Computed values

tetragonal Cs5AgO2Te (P4/mmm) | MACE-MPA-0 (machine-learned potential) | arithmetic mean of the Voigt and Reuss shear moduli 7.80 GPa | Young's modulus (Voigt–Reuss–Hill average) 20.52 GPa | C11 30.79 GPa | C12 11.64 GPa | C13 11.38 GPa | C33 37.23 GPa
monoclinic HgPb2Sn3Te5Se (Cm) | PBEsol | computed energy band gap 0.00 eV